Calculated properties

Task: estimate the r²SCAN with HSE06 band edges result for a Rb vacancy defect in RbOH·H₂O in No. 36 (remark: further charges may be stable).
Answer: (0/-) level relative to the valence band maximum 2.32 eV and (0/-) level's depth below the conduction band minimum 3.81 eV

Q: What does r²SCAN give for Al on Si's site next to Si on N's site in β-Si3N4 in P63/m?
A: The metastable (3+/2+) level relative to the valence band maximum is -0.29 eV, the metastable (2+/+) level relative to the valence band maximum is 1.19 eV, the metastable (+/0) level relative to the valence band maximum is 1.22 eV, the metastable (0/-) level relative to the valence band maximum is 3.20 eV and the metastable (-/2-) level relative to the valence band maximum is 2.88 eV.

Q: What does r²SCAN+rVV10 with HSE06 band edges give for a N vacancy defect in C₄H₄BrN₂NaO₃ in No. 15 (8f site at (0.25, 0.49, 0.99))?
A: The 0–0 transition energy for electron capture starting from charge state +1 is 2.98 eV, the Franck–Condon relaxation energy on electron trapping by the +1 charge state is 1.12 eV, the mean energy of the phonons coupled to electron capture by a center of charge +1 is 160 meV, the classical barrier for electron capture by multiphonon emission at a center of charge +1 is 0.77 eV, the emission maximum assuming radiative electron capture by a center of charge +1 is 1.86 eV and the 300 K emission peak width (FWHM) for capture of a CBM electron by the +1 charge state is 1.00 eV.

Task: estimate the HSE result for N vacancy in In3AlN4 in Cm (site 2a at 0.43 0 0.1) (remark: further charges may be stable).
Answer: (+/0) level relative to the valence band maximum 1.40 eV and (+/0) level's depth below the conduction band minimum 0.01 eV

Task: estimate the r²SCAN with HSE06 band edges result for a Sm-on-Sc substitution in BaSc₂Si₃O₁₀ in No. 11 (in the growth environment that most promotes this defect).
Answer: formation energy at the VBM for charge state 0 0.20 eV

Q: What does r²SCAN give for the (110) surface of CoS2 in Pa-3 (ending in S over Co2S2)?
A: The shift of the outer S atoms toward the vacuum, relative to the slab midplane is -0.21 angstrom.

Q: What does r²SCAN+rVV10 with HSE06 band edges give for a Sb-on-Te substitution in bismuth telluride in No. 12 (most favourable growth environment for this defect, position 4i, (x, y, z) = (0.43, 0, 0.14))?
A: The formation energy ΔEf with the Fermi level at the center of the bandgap is 0.71 eV.

Task: estimate the r²SCAN result for a neutral Ge vacancy defect in La₃Ni₄Ge₄ in No. 71 (under Ge-rich conditions, 4j site with fractional coordinates 0.5, 0, 0.2).
Answer: formation energy before geometry optimization 3.35 eV and Δμ_tot 0.0 μB

Q: What does r²SCAN with HSE06 band edges give for a Dy-on-In substitution in Ra₂In₂O₅ in No. 46 (Wyckoff 4a (0, 0, 0.5), at the chemical potential limit that most favors the defect) (remark: Its formation energy is below zero at every Fermi level, so either the crystal takes up this defect in bulk, or a competing phase that would limit it isn't listed)?
A: The formation energy at the VBM for charge state +2 is 0.52 eV, the formation energy at the VBM for charge state +1 is -0.47 eV and the formation energy at the VBM for charge state 0 is -0.34 eV.

Q: What does r²SCAN+rVV10 with HSE06 band edges give for a Sc-on-Mg substitution in zinc blende magnesium selenide (in the growth environment that most promotes this defect) (remark: further charges may be stable)?
A: The formation energy ΔEf with the Fermi level at the center of the bandgap is 0.09 eV.

Q: What does r²SCAN give for a neutral P vacancy in SrAl2(PO4)2F2 in P212121 (site 4a at 0.03 0.53 0.5, P-rich)?
A: The E_f is 13.53 eV.

Task: estimate the HSE result for the PdGeF₆ (101̄1) surface in No. 148 (outermost layer half a plane of Pd, subsurface F, from the bulk band edges).
Answer: E_vac − E_VBM 10.64 eV

Task: estimate the HSE result for Cl vacancy (Vac_Cl) diffusion in rock salt potassium chloride (+1 charge state).
Answer: single-hop diffusion barrier at the shortest hop distance of 4.45 Å 0.66 eV

Q: What does HSE give for a Sr-on-Hf substitution neighboring a Ti-on-Hf substitution in monoclinic hafnium oxide in No. 14 (remark: the host may rearrange around Sr_Hf–Ti_Hf(+1); a lower state of Sr_Hf–Ti_Hf(+1) may be missing; the host may rearrange around Sr_Hf–Ti_Hf(0))?
A: The (+/0) level relative to the valence band maximum is 0.48 eV and the (+/0) level's depth below the conduction band minimum is 5.21 eV.

Q: What does HSE give for the Sr₆ZrO₈ (210) surface in No. 225 (outermost layer O, subsurface Sr₂ZrO₂, from the bulk band edges)?
A: The electron affinity (EA) is 0.24 eV.

Q: What does r²SCAN give for SrV₄O₈ in No. 12?
A: The saturation magnetisation μ_0M_s is 0.40 T and the degree of spin polarisation at the Fermi energy is 100 %.